DFT results

Task: estimate the r2SCAN result for BaSrInGa (Amm2).
Answer: stiffness matrix element C11 54.0 GPa, stiffness matrix element C12 20.1 GPa, stiffness matrix element C13 20.4 GPa, stiffness matrix element C22 29.3 GPa, stiffness matrix element C23 18.7 GPa and stiffness matrix element C33 35.8 GPa

Q: What does r2SCAN give for TiRu3O8 (Immm)?
A: The stiffness matrix element C11 is 387 GPa, the stiffness matrix element C12 is 194 GPa, the stiffness matrix element C13 is 200 GPa, the stiffness matrix element C22 is 501 GPa, the stiffness matrix element C23 is 35.3 GPa and the stiffness matrix element C33 is 547 GPa.

Task: estimate the r²SCAN+rVV10 result for C16H22O2 (P-1).
Answer: stiffness matrix element C11 16.6 GPa, stiffness matrix element C12 9.8 GPa, stiffness matrix element C13 4.4 GPa, stiffness matrix element C22 23.5 GPa, stiffness matrix element C23 7.4 GPa and stiffness matrix element C33 23.0 GPa

Q: What does r²SCAN+rVV10 give for Ba2YAg5Se6 (C2/m)?
A: The stiffness matrix element C11 is 72.1 GPa, the stiffness matrix element C12 is 39.9 GPa, the stiffness matrix element C13 is 38.7 GPa, the stiffness matrix element C22 is 91.2 GPa, the stiffness matrix element C23 is 39.5 GPa and the stiffness matrix element C33 is 95.8 GPa.

Task: estimate the r2SCAN result for lead zirconate (Pnma).
Answer: stiffness matrix element C11 256 GPa, stiffness matrix element C12 111 GPa, stiffness matrix element C13 118 GPa, stiffness matrix element C22 264 GPa, stiffness matrix element C23 137 GPa and stiffness matrix element C33 228 GPa

Task: estimate the r2SCAN result for Ga₄NbO₈ (C2/m).
Answer: stiffness matrix element C11 207 GPa, stiffness matrix element C12 139 GPa, stiffness matrix element C13 113 GPa, stiffness matrix element C22 319 GPa, stiffness matrix element C23 101 GPa and stiffness matrix element C33 323 GPa

Q: What does r2SCAN give for lanthanum tantalate (P2/c)?
A: The stiffness matrix element C44 is 67.8 GPa, the stiffness matrix element C55 is 65.8 GPa, the stiffness matrix element C66 is 60.0 GPa, the stiffness matrix element C15 is 17.0 GPa, the stiffness matrix element C25 is -12.1 GPa and the stiffness matrix element C35 is 11.1 GPa.

Task: estimate the r2SCAN result for Co₂HfGe (Fm-3m).
Answer: stiffness matrix element C11 272 GPa, stiffness matrix element C12 148 GPa and stiffness matrix element C44 97.2 GPa

Task: estimate the r2SCAN result for Mg2PdCu (P4/mmm).
Answer: stiffness matrix element C11 157 GPa, stiffness matrix element C12 30.5 GPa, stiffness matrix element C13 81.4 GPa, stiffness matrix element C33 107 GPa, stiffness matrix element C44 63.4 GPa and stiffness matrix element C66 15.2 GPa

Task: estimate the r2SCAN result for Sr₂Ca₂Au (C2/m) (remark: elastically unstable).
Answer: stiffness matrix element C44 4.1 GPa, stiffness matrix element C55 9.0 GPa, stiffness matrix element C66 -4.5 GPa, stiffness matrix element C15 1.6 GPa, stiffness matrix element C25 0.5 GPa and stiffness matrix element C35 -3.6 GPa

Task: estimate the r2SCAN result for Sr₂Pt₄GaSi₃ (P-4m2).
Answer: stiffness matrix element C11 184 GPa, stiffness matrix element C12 72.4 GPa, stiffness matrix element C13 110 GPa, stiffness matrix element C33 174 GPa, stiffness matrix element C44 56.3 GPa and stiffness matrix element C66 13.9 GPa

Q: What does r²SCAN+rVV10 give for ZnGe₂F₆ (C2/c) (remark: elastically unstable)?
A: The stiffness matrix element C46 is 2.2 GPa.